{"formula": "Ga₂Al₂P₃Sb", "sg": "R3m, #160", "xc": "DFT-r2SCAN", "stiffness matrix element C13 [GPa]": 36.73, "stiffness matrix element C33 [GPa]": 161.9, "stiffness matrix element C44 [GPa]": 40.47, "Voigt-Reuss-Hill Poisson ratio ν_VRH": 0.245, "empirically estimated Vickers hardness [GPa]": 7.052, "polycrystalline P-wave velocity [km s⁻¹]": 6.054}
{"formula": "francium potassium niobium oxide FrK₂NbO₄", "sg": "I4̄2m, #121", "xc": "DFT-PBEsol", "stiffness matrix element C13 [GPa]": 25.02, "stiffness matrix element C33 [GPa]": 33.07, "stiffness matrix element C44 [GPa]": 10.39, "Voigt-Reuss-Hill Poisson ratio ν_VRH": 0.355, "polycrystalline P-wave velocity [km s⁻¹]": 3.228, "transverse sound velocity vt of the polycrystalline aggregate [km s⁻¹]": 1.532}
{"formula": "scandium gallium aluminum oxide ScGaAl₂O₆", "sg": "P3̄m1, #164", "xc": "DFT-PBEsol", "stiffness matrix element C13 [GPa]": 131.3, "stiffness matrix element C33 [GPa]": 341.1, "stiffness matrix element C44 [GPa]": 127.7, "Voigt-Reuss-Hill Poisson ratio ν_VRH": 0.289, "polycrystalline P-wave velocity [km s⁻¹]": 8.882, "transverse sound velocity vt of the polycrystalline aggregate [km s⁻¹]": 4.840}
{"formula": "intermetallic Mn₂Mo₃Pt₂Ni₃", "sg": "P4/mmm, #123", "case": "keeping the Mn₂Fe₃Pt₂Ni₃ lattice", "xc": "DFT-r2SCAN", "remark": "doubtful", "stiffness matrix element C13 [GPa]": 277.2, "stiffness matrix element C33 [GPa]": 352.1, "stiffness matrix element C44 [GPa]": 176.6, "maximum site-projected spin moment [Bohr magnetons]": 3.779, "Voigt-Reuss-Hill Poisson ratio ν_VRH": 0.345, "polycrystalline P-wave velocity [km s⁻¹]": 5.835}
{"formula": "intermetallic RuGa₂", "sg": "P4/mmm, #123", "xc": "DFT-PBEsol", "stiffness matrix element C13 [GPa]": 123.9, "stiffness matrix element C33 [GPa]": 225.0, "stiffness matrix element C44 [GPa]": 36.89, "Voigt-Reuss-Hill Poisson ratio ν_VRH": 0.340, "polycrystalline P-wave velocity [km s⁻¹]": 4.778, "transverse sound velocity vt of the polycrystalline aggregate [km s⁻¹]": 2.353}
{"formula": "YTaN₂O", "sg": "P4mm, #99", "case": "at p = 10 GPa", "xc": "DFT-PBEsol", "stiffness matrix element C13 [GPa]": 144.4, "stiffness matrix element C33 [GPa]": 262.3, "stiffness matrix element C44 [GPa]": 43.33, "Voigt-Reuss-Hill Poisson ratio ν_VRH": 0.344, "polycrystalline P-wave velocity [km s⁻¹]": 5.934, "transverse sound velocity vt of the polycrystalline aggregate [km s⁻¹]": 2.897}
{"formula": "calcium lanthanum tantalum oxide Ca₂LaTaO₆", "sg": "R3̄, #148", "xc": "DFT-PBEsol", "stiffness matrix element C13 [GPa]": 75.63, "stiffness matrix element C33 [GPa]": 193.7, "stiffness matrix element C44 [GPa]": 59.30, "Voigt-Reuss-Hill Poisson ratio ν_VRH": 0.295, "polycrystalline P-wave velocity [km s⁻¹]": 6.151, "transverse sound velocity vt of the polycrystalline aggregate [km s⁻¹]": 3.317}
{"formula": "intermetallic CdTaNi₂", "sg": "P4/mmm, #123", "xc": "DFT-r2SCAN", "stiffness matrix element C13 [GPa]": 96.98, "stiffness matrix element C33 [GPa]": 198.0, "stiffness matrix element C44 [GPa]": 55.14, "Voigt-Reuss-Hill Poisson ratio ν_VRH": 0.323, "polycrystalline P-wave velocity [km s⁻¹]": 4.412, "transverse sound velocity vt of the polycrystalline aggregate [km s⁻¹]": 2.256}
{"formula": "Mg2AsBiO6", "sg": "R3", "xc": "DFT-PBEsol", "stiffness matrix element C13 [GPa]": 86.79, "stiffness matrix element C33 [GPa]": 204.5, "stiffness matrix element C44 [GPa]": 65.61, "Voigt-Reuss-Hill Poisson ratio ν_VRH": 0.294, "polycrystalline P-wave velocity [km s⁻¹]": 6.065, "transverse sound velocity vt of the polycrystalline aggregate [km s⁻¹]": 3.273}
{"formula": "NiAs-type NbS", "sg": "P63/mmc", "case": "started as NiAs type", "xc": "DFT-PBEsol", "stiffness matrix element C13 [GPa]": 151.1, "stiffness matrix element C33 [GPa]": 374.4, "stiffness matrix element C44 [GPa]": 190.6, "Voigt-Reuss-Hill Poisson ratio ν_VRH": 0.265, "polycrystalline P-wave velocity [km s⁻¹]": 7.119, "transverse sound velocity vt of the polycrystalline aggregate [km s⁻¹]": 4.025}
{"formula": "intermetallic Sc₃Mn₂Ag", "sg": "P4/mmm, #123", "xc": "DFT-r2SCAN", "remark": "doubtful: it relaxed to a cell whose proportions differ from the given one's by over 8%", "stiffness matrix element C13 [GPa]": 56.14, "stiffness matrix element C33 [GPa]": 95.67, "stiffness matrix element C44 [GPa]": 43.52, "maximum site-projected spin moment [Bohr magnetons]": 3.950, "Voigt-Reuss-Hill Poisson ratio ν_VRH": 0.303, "polycrystalline P-wave velocity [km s⁻¹]": 4.669}
{"formula": "mercury zinc telluride Hg₂Zn₅Te₇", "sg": "I4̄m2, #119", "xc": "DFT-PBEsol", "stiffness matrix element C13 [GPa]": 39.25, "stiffness matrix element C33 [GPa]": 65.56, "stiffness matrix element C44 [GPa]": 27.46, "Voigt-Reuss-Hill Poisson ratio ν_VRH": 0.313, "polycrystalline P-wave velocity [km s⁻¹]": 3.402, "transverse sound velocity vt of the polycrystalline aggregate [km s⁻¹]": 1.776}
{"formula": "bismuth tantalum oxide BiTaO₄", "sg": "I4₁/amd, #141", "xc": "DFT-PBEsol", "stiffness matrix element C13 [GPa]": 87.16, "stiffness matrix element C33 [GPa]": 238.2, "stiffness matrix element C44 [GPa]": 25.54, "Voigt-Reuss-Hill Poisson ratio ν_VRH": 0.374, "polycrystalline P-wave velocity [km s⁻¹]": 4.599, "transverse sound velocity vt of the polycrystalline aggregate [km s⁻¹]": 2.064}
{"formula": "Au₃VS₃Te", "sg": "R3m, #160", "xc": "DFT-r2SCAN", "stiffness matrix element C13 [GPa]": 26.62, "stiffness matrix element C33 [GPa]": 40.69, "stiffness matrix element C44 [GPa]": 18.40, "Voigt-Reuss-Hill Poisson ratio ν_VRH": 0.304, "polycrystalline P-wave velocity [km s⁻¹]": 2.830, "transverse sound velocity vt of the polycrystalline aggregate [km s⁻¹]": 1.502}
{"formula": "intermetallic ZrPd₂In", "sg": "P4/mmm, #123", "xc": "DFT-PBEsol", "stiffness matrix element C13 [GPa]": 100.6, "stiffness matrix element C33 [GPa]": 167.3, "stiffness matrix element C44 [GPa]": 32.20, "Voigt-Reuss-Hill Poisson ratio ν_VRH": 0.379, "polycrystalline P-wave velocity [km s⁻¹]": 4.214, "transverse sound velocity vt of the polycrystalline aggregate [km s⁻¹]": 1.860}
{"formula": "intermetallic FeIr₄Mg₃", "sg": "P4/mmm, #123", "xc": "DFT-PBEsol", "stiffness matrix element C13 [GPa]": 141.7, "stiffness matrix element C33 [GPa]": 232.0, "stiffness matrix element C44 [GPa]": 125.1, "maximum site-projected spin moment [Bohr magnetons]": 2.736, "Voigt-Reuss-Hill Poisson ratio ν_VRH": 0.282, "polycrystalline P-wave velocity [km s⁻¹]": 4.757}
{"formula": "sodium niobium vanadium sulfide Na₂NbVS₄", "sg": "P6̄m2, #187", "xc": "DFT-PBEsol", "stiffness matrix element C13 [GPa]": 38.16, "stiffness matrix element C33 [GPa]": 149.6, "stiffness matrix element C44 [GPa]": 44.50, "Voigt-Reuss-Hill Poisson ratio ν_VRH": 0.233, "polycrystalline P-wave velocity [km s⁻¹]": 6.240, "transverse sound velocity vt of the polycrystalline aggregate [km s⁻¹]": 3.682}
{"formula": "BaLuTe₂Br", "sg": "P4/mmm, #123", "xc": "WC", "stiffness matrix element C13 [GPa]": 14.90, "stiffness matrix element C33 [GPa]": 101.3, "stiffness matrix element C44 [GPa]": 13.91, "Voigt-Reuss-Hill Poisson ratio ν_VRH": 0.280, "polycrystalline P-wave velocity [km s⁻¹]": 3.432, "transverse sound velocity vt of the polycrystalline aggregate [km s⁻¹]": 1.898}
{"formula": "strontium lanthanum titanium oxide SrLa₂TiO₆", "sg": "R3̄, #148", "case": "keeping the SrLa₂SnO₆ lattice", "xc": "DFT-r2SCAN", "stiffness matrix element C13 [GPa]": 20.70, "stiffness matrix element C33 [GPa]": 151.7, "stiffness matrix element C44 [GPa]": 37.13, "Voigt-Reuss-Hill Poisson ratio ν_VRH": 0.244, "polycrystalline P-wave velocity [km s⁻¹]": 5.140, "transverse sound velocity vt of the polycrystalline aggregate [km s⁻¹]": 2.989}
{"formula": "calcium titanium chloride CaTiCl₆", "sg": "R3̄, #148", "xc": "DFT (LDA)", "stiffness matrix element C13 [GPa]": 22.25, "stiffness matrix element C33 [GPa]": 50.13, "stiffness matrix element C44 [GPa]": 22.18, "Voigt-Reuss-Hill Poisson ratio ν_VRH": 0.283, "polycrystalline P-wave velocity [km s⁻¹]": 4.282, "transverse sound velocity vt of the polycrystalline aggregate [km s⁻¹]": 2.356}
{"formula": "In₂CS", "sg": "I4̄2d, #122", "xc": "DFT-PBEsol", "stiffness matrix element C13 [GPa]": 70.05, "stiffness matrix element C33 [GPa]": 114.5, "stiffness matrix element C44 [GPa]": 53.39, "Voigt-Reuss-Hill Poisson ratio ν_VRH": 0.308, "polycrystalline P-wave velocity [km s⁻¹]": 4.946, "transverse sound velocity vt of the polycrystalline aggregate [km s⁻¹]": 2.606}
{"formula": "intermetallic Hf₄FeCu₃", "sg": "P4/mmm, #123", "xc": "DFT-r2SCAN", "stiffness matrix element C13 [GPa]": 111.3, "stiffness matrix element C33 [GPa]": 190.1, "stiffness matrix element C44 [GPa]": 53.59, "maximum site-projected spin moment [Bohr magnetons]": 1.528, "Voigt-Reuss-Hill Poisson ratio ν_VRH": 0.340, "polycrystalline P-wave velocity [km s⁻¹]": 4.134}
{"formula": "aluminum chromium nickel carbide AlCrNi₂C", "sg": "P4/mmm, #123", "xc": "DFT-PBEsol", "stiffness matrix element C13 [GPa]": 124.5, "stiffness matrix element C33 [GPa]": 499.2, "stiffness matrix element C44 [GPa]": 92.45, "maximum site-projected spin moment [Bohr magnetons]": 0.531, "Voigt-Reuss-Hill Poisson ratio ν_VRH": 0.291, "polycrystalline P-wave velocity [km s⁻¹]": 7.492}
{"formula": "tin lead arsenide SnPbAs₂", "sg": "R3m, #160", "xc": "r2SCAN+rVV10", "stiffness matrix element C13 [GPa]": 40.17, "stiffness matrix element C33 [GPa]": 129.9, "stiffness matrix element C44 [GPa]": 10.94, "Voigt-Reuss-Hill Poisson ratio ν_VRH": 0.362}